* Li2GdBiI6 (P21/m): r2SCAN+D4 volume 37.0 Å³ per atom
* cubic TlCdF3 (thallium cadmium fluoride) (Pm-3m): hybrid DFT (HSE06) computed band gap 5.49 eV
* cubic LuScIrPt (F-43m): DFT-PBE volume 18.6 Å³ per atom
* triclinic LiNiF4 (P1): r2SCAN+U computed least direct gap 1.19 eV
* cubic TaRh3H (Pm-3m): DFT-PBE net moment 0.00 μB per atom
* hexagonal Bi2HgTe4 (P6_3mc): r2SCAN+rVV10 net moment 0.00 μB per atom
* orthorhombic NaAuO2 (sodium aurate) (Cmcm): DFT (r2SCAN) energy of formation -0.85 eV per atom
* monoclinic K2BaOsO6 (P2_1/c): DFT-PBE computed least direct gap 1.21 eV
* orthorhombic FeTaV2O8 (Immm): r2SCAN+U largest atomic moment 3.99 μB, magnetisation 0.00 T, lead of parallel spins over the best other order -23 meV per magnetic atom
* Cs3TlCl6 (F-43m): DFT (r2SCAN) shear modulus 6 GPa, Young's modulus 15 GPa
* tetragonal LiTiF4 (I4_1md): r2SCAN+U largest atomic moment 0.71 μB, magnetisation 0.17 T, lead of parallel spins over the best other order 2 meV per magnetic atom
* hexagonal Hf2WOs3 (P6_3/mmc): DFT-PBE shear modulus 79 GPa, Young's modulus 215 GPa
* orthorhombic Ca6MgPd2 (Immm), spin-restricted: DFT (r2SCAN) volume 30.6 Å³ per atom
* Ba2ScOsO6 (Cmcm): DFT (r2SCAN) energy of formation -2.75 eV per atom
* Ba2Cr3O4Cl2 (I4/mmm): DFT (r2SCAN) computed band gap 1.87 eV
* monoclinic Ta6Cu5Al5Si2 (C2/m): DFT-PBE density 10.20 g/cm³, cohesive energy 5.50 eV/atom, states at Fermi level 0.40 per eV per atom